First-principles data

a shorted capacitor of wurtzite Zn0.67Mg0.33O (0001) between Pd(111) electrodes, 8 cation planes thick, ordered alloy with zigzag chains of the rarer cation, fcc Pd strained to fit the film, abrupt single-domain model
functional: r2SCAN+rVV10
remark: not checked against measurements
out-of-plane polarisation at the film centre normalised to the bulk value: 100 %